compound; space group; system; theory; remark; result; lab value
cubic SrF₂(110) surface; Fm3̄m, cubic; 4.1 Å film; r2SCAN; -; surface formation energy 0.58 J m⁻²; SrF2 (fluorite, Fm-3m): surface energy = 0.42 J/m² (controlled cleavage)
Mg3Sn; -; (0001) film, about 13 Å thick, with In for the outermost Mg; PW91; -; WF 3.95 eV; -
BeZnO₂; I4̄2d, tetragonal; neutral v_Zn, 32-atom cell; PBEsol+D3; -; "net spin magnetic moment per cell 1.999 μ_B; maximum local spin moment 0.279 μ_B"; -
TiCo₂Al; P4/mmm, tetragonal; neutral Co_Ti, 32-atom cell, from the pure elements; PBEsol; -; ΔEf 1.36 eV; -
GeSiO4; Pmn21; -; rigid-ion Morse (force field); -; mean atomic volume 8.9 A^3/atom; -
HfSSe; P3m1, trigonal; freestanding sheet, 5 layers; PBE+D3(BJ); -; electron affinity 5.11 eV; -
Ba₂SnPbO₆; P4/mmm, tetragonal; -; PBEsol; -; calculated E_gap 0.00 eV; -
GeSi2; C2/c; (001) surface, 16.2 Å film, hydrogen-capped; BLYP; -; calculated lowest direct bandgap 0.766 eV; -
fcc Pd(001) surface; -; 17.4 Å film; PBE+SOC; -; WF 5.07 eV; Pd (Fm-3m): work function = 4.97 eV (after 1000 h outgassing at 900 K, photoelectric)
MgZnO2; P3m1; (11-20) surface, 4.9 Å film; HSE06; -; VBM depth below vacuum 6.72 eV; -
RuFe2Ni; P4/mmm; (110) surface, 6.3 Å film; r2SCAN; -; WF 4.78 eV; -
LuIn3; Pm-3m; Sc substituting for Lu, 1 in 8; PBE; doubtful: it includes the strain energy of another functional's geometry; ΔE_sub 0.03 eV; -
YAlO3; R-3c; (11-20) surface, 8.0 Å film; PBE; -; VBM depth below vacuum 6.36 eV; -
W₆C₅(110) surface; C2/m, monoclinic; 13.1 Å film; r2SCAN; -; "average nearest-neighbor distance ⟨dNN⟩ 2.070 Å; film thickness t from the outermost nuclear positions 11.97 Å; minimum interatomic distance 1.956 Å"; -
fcc Ag(110) surface; -; 7.2 Å film; PBE; -; surface formation energy 0.88 J m⁻²; Ag (Fm-3m): mean surface energy = 1.086 J/m²
MgZn2Cd3O6; P3m1; -; PBE; -; "density ρ 5.618 g/cm³; average nearest-neighbor distance ⟨dNN⟩ 2.045 Å; a-axis length 3.434 Å; lattice parameter c 17.03 Å; average nearest-neighbor distance around Zn (CN = 4) 2.040 Å; average nearest-neighbor distance around Cd (CN = 4) 2.193 Å"; -
TlAlPAs; R3m, rhombohedral; Sn_Tl (next to 1 As and 3 P), 1 in 8; optB88-vdW; doubtful: it includes the strain energy of another functional's geometry; ΔE_sub -0.28 eV; -
BiSbO4; Cmmm; (010) surface, 11.2 Å film; PBE; -; VBM depth below vacuum 5.99 eV; -
Al5P3As2; R3m; -; rSCAN; doubtful: it includes the strain energy of another functional's geometry; heat of formation -0.70 eV atom⁻¹; -
MgAg₂(001) surface; Immm, orthorhombic; 13.3 Å film; PBE; -; calculated E_gap 0.00 eV; -
η-AuSn₄(001) surface; Ccce, orthorhombic; 9.8 Å film; r2SCAN; -; average DOS within approximately ±0.2 eV of the Fermi level 0.395 states/eV per atom; -
zinc-blende InP(110) surface; F4̄3m, cubic; 10.4 Å film; MACE-MPA-0 (machine-learned potential); -; surface formation energy 0.57 J m⁻²; surface energy = 0.86 J/m² ((110) face, fracture surface energy)
wurtzite GaP; P63mc; -; MACE-MPA-0 (machine-learned potential); -; "Hill shear modulus 42.13 GPa; Young's modulus (Voigt–Reuss–Hill average) 107.7 GPa; elastic stiffness c11 134.2 GPa; elastic stiffness c12 55.74 GPa; elastic stiffness c13 41.74 GPa; elastic stiffness c33 186.4 GPa"; GaP (F-43m): shear modulus = 56.5 GPa, Young's modulus = 140 GPa
NbW₃Se₂S₂Te₄; Pm, monoclinic; I_Te (site 2 of 4), 12.5% I; optB88-vdW; -; average DOS within approximately ±0.4 eV of the Fermi level 0.400 states/eV per atom; -